DFT results

SCAN+rVV10 gives copper substituting for platinum (Cu_Pt) (10-fold site) in MoPt2Si3 (Pmc21) (substitution level 1/8) a density of states within about 0.4 eV of the Fermi energy of 0.241 states/eV per atom.
rev-vdW-DF2 gives N substituting for As in B4PAsSb2 (Pmm2) (1 in 8) a calculated largest eigenvalue gap in the neighborhood of the Fermi level of 0.324 eV and a calculated occupied-unoccupied gap of 0.324 eV.
HSE06 hybrid DFT gives a neutral oxygen vacancy (V_O) (next to 1 Hf and 2 Sn) in HfSnO4 (I-4m2) (30-atom cell, chemical potentials of the pure elements) (remark: doubtful: it includes the strain energy of another functional's geometry) an energy of formation of 4.72 eV.
BEEF-vdW predicts that a (110) slab of LaCu2 (roughly 13 Å in thickness, outermost Cu sites occupied by Ag) has a vacuum work function of 3.64 eV.
r2SCAN meta-GGA predicts that a neutral aluminum vacancy (V_Al) in CaAl2S2Se2 (Cccm) (56-atom supercell) has a net spin magnetic moment per cell of 1 Bohr magnetons and a largest local spin magnetic moment μ_spin of 0.450 Bohr magnetons.
r2SCAN+SOC predicts that the Ta2NbCN2(11-20) surface (P3m1) (4.4 Å thick layer) has a vacuum work function of 4.20 eV.
r2SCAN+D3(BJ) gives aluminum substituting for zirconium (Al_Zr) in ZrTiSe4 (P2/m) (substitution level 1/4) a lattice parameter a of 6.006 Å, a unit-cell parameter b of 3.646 Å, a c lattice constant of 6.331 Å, an average bond length at the dopant site (6 nearest neighbors) of 2.559 Å and a relative change in volume per atom of -2.502 %.
r2SCAN meta-GGA predicts that TaNi2Si2 (Fmmm) has a lattice parameter a of 5.056 Å, a unit-cell parameter b of 5.058 Å, a c lattice constant of 9.894 Å, a D_calc of 9.306 g/cm³, an average nearest-neighbor distance ⟨dNN⟩ of 2.337 Å and a mean interatomic distance between tantalum and its 16 nearest neighbouring atoms of 2.914 Å.